Computed values

Task: estimate the SevenNet-0+D3(BJ) (machine-learned potential) result for Bi3PO7 (P-1).
Answer: lowest optical phonon at the zone centre (negative if imaginary) -264.3 cm⁻¹

Q: What does PET-OMat-S (machine-learned potential) give for BTaC₂ (P6₃mc)?
A: The lowest optical phonon at the zone centre (negative if imaginary) is -134.6 cm⁻¹.

Q: What does PBEsol give for Al₂PSb (R3m) (biaxially strained by -1.6% in the (112̄0) plane)?
A: The lowest optical phonon at the zone centre (negative if imaginary) is 63.12 cm⁻¹.

Q: What does MACE-MPA-0 (machine-learned potential) give for Sr2ZnTeO6 (I4/m)?
A: The lowest optical phonon at the zone centre (negative if imaginary) is -50.26 cm⁻¹.

Task: estimate the PET-MAD-S 1.6 (machine-learned potential) result for Tl₃ClBr₂ (P6̄m2) (biaxially strained by -1.2% in the (0001) plane).
Answer: lowest optical phonon at the zone centre (negative if imaginary) 26.73 cm⁻¹

Q: What does r2SCAN give for SnSi₇C₈ (Pm) ([010], [001] shear strain component = +2.25%)?
A: The lowest optical phonon at the zone centre (negative if imaginary) is 127.0 cm⁻¹, the mean electronic relative permittivity is 6.966 and the long-wavelength refractive index (mean over directions) is 2.639.

Task: estimate the PBE result for a free-standing 2D crystal of CaMgCl₄.
Answer: lowest optical phonon at the zone centre (negative if imaginary) 82.67 cm⁻¹

Q: What does MACE-MPA-0 (machine-learned potential) give for L10 TiGa (P4/mmm) (-1.2% uniaxial strain along [001])?
A: The lowest optical phonon at the zone centre (negative if imaginary) is 168.1 cm⁻¹.

Task: estimate the vdW-DF result for B1 zirconium nitride (biaxially strained by +3% in the (110) plane).
Answer: lowest optical phonon at the zone centre (negative if imaginary) 375.8 cm⁻¹

Task: estimate the LDA result for 2H-molybdenum ditelluride (P6₃/mmc).
Answer: lowest optical phonon at the zone centre (negative if imaginary) 26.10 cm⁻¹

Task: estimate the MACE-MPA-0 (machine-learned potential) result for Ti4GeSi (P-6m2).
Answer: lowest optical phonon at the zone centre (negative if imaginary) 114.5 cm⁻¹

Task: estimate the MACE-MPA-0 (machine-learned potential) result for NaAuO (Cmme).
Answer: lowest optical phonon at the zone centre (negative if imaginary) -55.66 cm⁻¹